| Formula | Space group | Case | Functional | Remark | Result | measured |
|---|---|---|---|---|---|---|
| (0001)-oriented AlZr3C2 MAX phase surface | P63/mmc, hexagonal | - | r2SCAN+rVV10 | - | surface energy 2.08 J/m2 | - |
| monoclinic Pt2Pd5 | C2/m, monoclinic | - | GGA-PBEsol | - | net moment 0.00 μB/atom | - |
| tetragonal Ni16La7 | I-42m, tetragonal | - | r²SCAN | - | plasma energy in r2SCAN 1.79 eV; resistivity at 300 K of a square wire 8 nm wide in r2SCAN 192.9 μΩ cm; phonon-limited resistivity at 77 K by Ziman's formula in r2SCAN 32.68 μΩ cm; Drude lifetime of the electrons at 300 K in r2SCAN 9.2 fs; rise of the phonon-limited resistivity with temperature at 300 K in r2SCAN 0.348 % per K; ratio of the highest to the lowest resistivity by direction 1.06 | - |
| MgP4 | P21/c | - | r2SCAN+rVV10 | - | lattice thermal conductivity along a at 300 K by the Boltzmann equation in r2SCAN 7.45 W/(m K); lattice thermal conductivity along b at 300 K by the Boltzmann equation in r2SCAN 8.65 W/(m K); lattice thermal conductivity along c at 300 K by the Boltzmann equation in r2SCAN 9.73 W/(m K); free path beyond which half of the heat is carried at 300 K by the Boltzmann equation in r2SCAN 48.5 nm; mean lattice thermal conductivity with one isotope of each element at 300 K by the Boltzmann equation in r2SCAN 8.56 W/(m K); share of the heat-carrying phonons' scattering that is by four-phonon collisions at 300 K by the Boltzmann equation in r2SCAN 9.0 % | - |
| BaGeO3 | P63/mmc | - | r²SCAN | - | density 6.08 g/cm³; energy above competing phases 111 meV/atom; cohesive energy 5.28 eV/atom | BaGeO3 (hexagonal): density 4.73 g/cm³ |
| Bi3InTe6 | Cm | - | r2SCAN+rVV10 | - | bulk modulus 30 GPa | - |
| hexagonal Co6TiGe6 | P6/mmm, hexagonal | - | r²SCAN | the magnetic order is undecided | net moment 0.00 μB/atom | - |
| monoclinic Bi2O6S | P21/c, monoclinic | - | HSE | - | net moment 0.00 μB/atom | - |
| Mg2GeO4 | Fd-3m | - | strained cells' levels (r2SCAN, without spin-orbit coupling) | - | holes' deformation potential 1.8 eV | - |
| ZrGeTe3 | Pnma | - | r2SCAN+rVV10 | - | lattice thermal conductivity along a at 300 K by the Boltzmann equation in r2SCAN 0.56 W/(m K); lattice thermal conductivity along b at 300 K by the Boltzmann equation in r2SCAN 3.76 W/(m K); lattice thermal conductivity along c at 300 K by the Boltzmann equation in r2SCAN 0.47 W/(m K); free path beyond which half of the heat is carried at 300 K by the Boltzmann equation in r2SCAN 15.4 nm; share of the heat-carrying phonons' scattering that is by four-phonon collisions at 300 K by the Boltzmann equation in r2SCAN 9.3 %; lattice thermal conductivity in its best direction at 300 K by the Boltzmann equation in r2SCAN 3.76 W/(m K) | - |
| tetragonal In2TeS4 | I4/m, tetragonal | - | r²SCAN | - | electronic permittivity by r2SCAN 7.31 | - |
| tetragonal MgCu2SiTe4 | I-42m, tetragonal | - | r2SCAN+rVV10 | - | volume 27.4 Å³/atom | - |
| Fe3CoAl4 | P4/mmm | - | r2SCAN+DMFT at 600 K with a fixed double counting, paramagnetic, from the conductivity under 0.5 eV | - | plasma energy of the conductivity under 0.5 eV by DMFT 3.97 eV | - |
| rhombohedral CrSc3O6 | R-3, rhombohedral | - | HSE | - | computed band gap 5.01 eV | - |
| kappa-phase Mo4Zr9B | - | - | r²SCAN | - | volume 19.8 Å³/atom | - |
| monoclinic Zn3Mg2Se5 | C2, monoclinic | temperature: 300, grain: 20 | r²SCAN | - | lattice thermal conductivity along c at 300 K by the Boltzmann equation in r2SCAN 12.81 W/(m K) | - |
| orthorhombic Zn2SrO3 | Pmn21, orthorhombic | - | evGW0 | - | computed band gap 4.07 eV | - |
| Ti2Ge | P63/mmc | - | rev-vdW-DF2 | - | lowest optical vibration at Γ 122 cm⁻¹; highest vibration at Γ, without the longitudinal shift 309 cm⁻¹ | - |
| (011)-oriented orthorhombic AgPt2Ca2 surface | Immm, orthorhombic | - | r²SCAN | - | work function 3.72 eV | - |
| hexagonal CoHfYAs2 | P63mc, hexagonal | - | r²SCAN | - | bulk modulus 121 GPa | - |
| orthorhombic CuRhLa | Imma, orthorhombic | gap: HSE06 | Meep, on r2SCAN | - | mask's difference in best focus between two pitches 13.8 nm; contrast of the mask's dense lines 92.5 % | - |
| tetragonal Ga4AuNi | P4/mmm, tetragonal | - | r²SCAN | - | bulk modulus 108 GPa | - |
| Ac4AsTe3 | Cmmm | - | r2SCAN+rVV10 | - | net moment 0.00 μB/atom | - |
| tetragonal Ce4NaS5 | I4/m, tetragonal | temperature: 300 | Boltzmann equation in PBEsol | without scattering by electrons or spins; metallic, and in good metals electrons carry most of the heat; the lattice part leaves out scattering by electrons, so may be too high | mean lattice thermal conductivity at 300 K by the Boltzmann equation in PBEsol 36.27 W/(m K); lattice thermal conductivity in its worst direction at 300 K by the Boltzmann equation in PBEsol 29.60 W/(m K); ratio of the best direction's lattice thermal conductivity to the worst's at 300 K by the Boltzmann equation in PBEsol 1.68 | - |
| rhombohedral Ga2Ca3O6 | R-3m, rhombohedral | - | HSE | - | computed band gap 4.17 eV | - |
| rhombohedral BiAlCdTe | R3m, rhombohedral | - | r²SCAN | - | density 5.90 g/cm³; energy above competing phases 2 meV/atom; cohesive energy 2.59 eV/atom | - |
| monoclinic InNaCl4 | P2/c, monoclinic | temperature: 300, carriers: electrons, doping: 19 | strained cells' stresses (r2SCAN+rVV10) | - | longitudinal modulus, as AMSET was given it 44 GPa | - |
| orthorhombic GaY3O6 | Cmc21, orthorhombic | - | r²SCAN | - | lattice thermal conductivity in its best direction at 300 K by the Boltzmann equation in r2SCAN 7.23 W/(m K) | - |
| tetragonal Pd6TaHf | P4/mmm, tetragonal | - | GGA-PBEsol | - | net moment 0.00 μB/atom | - |
| ZnMnF6 | R-3 | temperature: 300 | HSE | without scattering by spins | lattice thermal conductivity in its best direction at 300 K by the Boltzmann equation in HSE06 4.10 W/(m K); mean lattice thermal conductivity with one isotope of each element at 300 K by the Boltzmann equation in HSE06 3.44 W/(m K); lattice thermal conductivity along a at 300 K by the Boltzmann equation in HSE06 3.10 W/(m K); lattice thermal conductivity along b at 300 K by the Boltzmann equation in HSE06 3.10 W/(m K); lattice thermal conductivity along c at 300 K by the Boltzmann equation in HSE06 4.10 W/(m K) | - |
| Zn5SeS4 | I-4m2 | - | Boltzmann equation in r2SCAN | - | ratio of the best direction's lattice thermal conductivity to the worst's at 300 K by the Boltzmann equation in r2SCAN 1.33; lattice thermal conductivity in its worst direction at 300 K by the Boltzmann equation in r2SCAN 14.83 W/(m K); mean width of the phonons, as a share of their frequency, in r2SCAN at 300 K 1.7 %; mean lattice thermal conductivity at 300 K by the Boltzmann equation in r2SCAN 18.07 W/(m K) | - |
| rhombohedral Sn6LaSr | R-3m, rhombohedral | - | r²SCAN | - | spin polarisation of the current, negative for the minority spin 0.00 %; lowest plasma frequency of any direction 3.57 eV; highest plasma frequency of any direction 5.63 eV; resistivity times mean free path 18.0 10⁻¹⁶ Ω m²; resistivity times mean free path, along the best axis 12.2 10⁻¹⁶ Ω m²; resistivity times mean free path, along the worst axis 23.6 10⁻¹⁶ Ω m² | - |